Simulation summary

[GGA-PBEsol] bare Cu(111) surface, band of the skeletal bend at CH bonded to two C (mixed with the skeletal bend at CH bonded to two C and Cu; skeletal bend at C bonded to two C and N; the highest in wavenumber of 5 such; one mode per cell) at the reacting site after the step aniline → NHPh* + H* (aniline dissociates at a bond to H), 0.9 nm² cell (remark: such values missed their lab check in r2SCAN+rVV10; the product may have lower forms): harm. freq. = 973 cm⁻¹
[GGA-PBEsol] anatase-phase TiO₂ with 4 Ga substituted for Ti and 2 O atoms removed in a cell of 8 formula units, lowest arrangement found, stress-free, space group P1, the ideal anatase cell's axes a ≤ b (remark: not checked against measurements; the anatase cell is probably only metastable; the anatase cell is partly reconstructed; an anion lies between two sites, so this means little; includes local shifts around the defects): polar displacement parallel to a averaged over titanium sites = 0.028 Å, average polar shift of Ti in the b direction = 0.058 Å, polar displacement parallel to c averaged over titanium sites = 0.127 Å, ionic polarisation (point-charge model, formal valences) = 23.4 μC/cm2
[PBEsol on r²SCAN+rVV10 geometries] free-standing α-Al₂O₃(101̄0) slab (corundum, R3̄c) with 8 cation layers, indexed on a 4.8 × 4.8 × 13.0 Å cell, 2×1 cell, bare, doped with 2 Mg for Al and 1 O vacancy per 123 Å² cell, dopants in the outermost cation layer (remark: the same calculation in r2SCAN+rVV10 missed its lab check): segregation energy from the film's middle (negative if favorable) = -0.679 eV per Mg
[r²SCAN] InGaZnO₄ in the amorphous phase, O atom (bonded to 2 In and 1 Ga; to 2 In, 1 Ga and 1 Zn without the defect; 2.83 Å from the defect) at an O vacancy (charge 0; the missing O was bonded to 1 In, 1 Ga and 2 Zn; nearest metals In at 1.7 Å, Ga at 1.7 Å, Zn at 2.4 Å, Zn at 2.8 Å and In at 3.6 Å) (remark: not checked against measurements; a learned potential made the glass; with the core hole its sign may differ): initial-state O 1s core-level shift (CLS) from the mean O binding energy in the defect-free film = -0.47 eV, initial-state O 1s core-level binding energy shift relative to the same atom in the defect-free structure = -0.33 eV
[PBE0-D3(BJ)] gas-phase reaction RhCl(cod) → RhCl + cod, cod: 1,5-cyclooctadiene: shortest Rh-C distance to the leaving ligand in the reactant = 2.048 Å, longest Rh-C bond length to the leaving ligand in the reactant = 2.118 Å, total Wiberg-Mayer bond index to the leaving ligand = 2.27, net charge on the dissociating ligand in the undissociated reactant from Bader analysis = 0.07 e, ΔE_elec for dissociation into unrelaxed fragments = 446 kJ mol⁻¹
[harmonic transition-state theory on rev-vdW-DF2] reaction RuF5* + Si* → RuF4* + SiF* on Ru/Si-terminated CsCl-type RuSi(110) (remark: this method missed its lab check on barriers; the barrier may be too low, as DFT didn't follow the whole path): log10(k_f/s⁻¹) at 200 °C, per site at unit coverages = 3.2, log10(k_f/s⁻¹) at 300 °C, per site at unit coverages = 4.3, log10(k_f/s⁻¹) at 400 °C, per site at unit coverages = 5.1, log10 of the reverse rate constant in s⁻¹ at 300 °C, per site at unit coverages = -7.9
[r²SCAN+rVV10] ZB AlN:Be,O (4.17% of cations replaced by Be, 4.17% of anions by O), stress-free, one quasi-random Al46Be2N46O2 cell (remark: not checked against measurements): relative energy (wurtzite phase = 0) = 48.1 meV per formula unit
[r²SCAN+rVV10//rev-vdW-DF2] CHCHCHCHCHCC on the (110) surface of molybdenum (remark: the same calculation in rev-vdW-DF2 missed its lab check): formation energy referenced to gas-phase CH₄ and H₂ = 5.63 eV
[ωB97X-D3(BJ)] gaseous GeOI2⁺, doublet, cation of: diiodooxogermanium: vibrational wavenumber in the harmonic approximation (mode 1 out of 6, lowest first) = 73 cm⁻¹, vibrational wavenumber in the harmonic approximation (mode 2 out of 6, lowest first) = 131 cm⁻¹, vibrational wavenumber in the harmonic approximation (mode 3 out of 6, lowest first) = 132 cm⁻¹, vibrational wavenumber in the harmonic approximation (mode 4 out of 6, lowest first) = 237 cm⁻¹, vibrational wavenumber in the harmonic approximation (mode 5 out of 6, lowest first) = 372 cm⁻¹, vibrational wavenumber in the harmonic approximation (mode 6 out of 6, lowest first) = 766 cm⁻¹
[scalar-relativistic r²SCAN] potassium–xenon neutral-atom pair in isolation, lowest electronic state found, relative to the separate atoms (remark: not checked against measurements): interatomic potential energy U(r) at r = 3.25 Å = 0.186 eV, interatomic potential energy U(r) at r = 3.5 Å = 0.093 eV, interatomic potential energy U(r) at r = 3.75 Å = 0.049 eV
[transition-state theory on r²SCAN+rVV10] bare W(110) surface, chlorotrimethylsilane adsorbed, 1.13 nm² cell, gas at 10 Pa: common logarithm of the fraction of sites occupied by the intact molecule at equilibrium at 250 °C, disregarding reactions = -4.8
[RPBE on rescaled r²SCAN geometries] TiN (titanium(III) nitride) (Fm3̄m, #225), suspended (100)-oriented film, 1.91 nm in thickness,, 9 atomic layers, 300 K, current along [001] (remark: not checked against measurements): ballistic conductance normalised to width = 26.7 G₀/nm, Sharvin conductance per unit cross section G_Sh/A = 1.08 ×10¹⁵ S/m², (G_bal/A)/(G_bal/A)_bulk = 0.981, CRTA conductivity divided by the bulk value at identical τ = 0.926
[HSE] alpha-quartz silicon(IV) oxide (P3₂21, #154), silver interstitial (remark: a lower state may be missing; less sure for a partly filled d or f shell; a charge may not be stable; the carriers may be the host's own; the host's gap may be too narrow; this method missed its lab check): trap level E_t − E_v (+2/+1) = 0.25 eV, trap depth E_c − E_t (+2/+1) = 7.57 eV
[LAK on r²SCAN geometries] a-In–Ga–Zn–O with cation ratio In:Ga:Zn = 4:1:1, Zn atom (bonded to 6 O at 2.05 to 2.40 Å), defect-free, quenched sample 2 (remark: such values missed their lab check; a learned potential made the glass): ⁶⁷Zn quadrupolar coupling constant C_Q = 14.4 MHz
[r²SCAN + T-matrix and Boltzmann transport] AlSb (aluminium antimonide) (F4̄3m, #216), arsenic on the aluminum site, neutral, 1e20 defects/cm³ (remark: this method missed its lab check): κ_L (300 K, defect mass perturbation only) = 46.7 W/m-K, lattice thermal conductivity at 300 K with defect scattering from force-constant changes only = 22.4 W/m-K
[B2GP-PLYP-D3(BJ)//ωB97X-D3(BJ)] reaction PH₂F(g) + e⁻ → PH₂⁺(g) + F(g) + 2e⁻ (remark: not checked against measurements): 0 K thermochemical threshold energy = 14.46 eV